First-principles data

cubic molybdenum (Im-3m), Cu_Mo–Cl_Mo defect pair, separated by 2.87 Å, their lattice sites by 3.15 Å, 4 host atoms adjacent to both, 108-site supercell
functional: r²SCAN
remark: this method missed its lab check on indium's pairs in Cu and Ag
binding energy Eb (positive values indicate an attractive interaction): 0.413 eV

hexagonal ruthenium metal (P6₃/mmc), Ni_Ru + O_i defect complex, 96-site supercell, pair separation 3.11 Å, 2 common host neighbors, O coordinated by 4 Ru
functional: PBEsol on rescaled r2SCAN geometries
remark: not checked against measurements
binding energy Eb (positive values indicate an attractive interaction): 0.071 eV